Simulation summary

amorphous Ga-Zn-O with Ga:Zn = 1:2, O atom (bonded to 1 Ga and 2 Zn; 3.36 Å from the defect) at an O vacancy holding one H (charge -1; as H on metal; the missing O was bonded to 2 Ga and 1 Zn; nearest metals Zn at 1.8 Å, Ga at 1.9 Å, Ga at 2.1 Å, Zn at 2.7 Å and Ga at 3.4 Å); HSE06 on r²SCAN geometries (remark: such values missed their lab check; a learned potential made the glass; metals trap two of the electrons, and in HSE06 such forms are almost never as stable as charge +1); ¹⁷O C_Q: 5.55 MHz
non-crystalline In–Ga–Zn oxide with [In]:[Ga]:[Zn] = 1:3:2, O atom (bonded to 1 In and 2 Ga; 3.69 Å from the defect) at an O vacancy holding one H (charge +1; as H on metal; the missing O was bonded to 2 Ga and 1 Zn; nearest metals Ga at 1.8 Å, Zn at 2.0 Å, Ga at 2.8 Å, Zn at 3.3 Å and Ga at 3.5 Å); r²SCAN (remark: such values missed their lab check; a learned potential made the glass; includes a lasting rearrangement of the glass); ¹⁷O C_Q: 5.19 MHz; electric field gradient asymmetry parameter: 0.77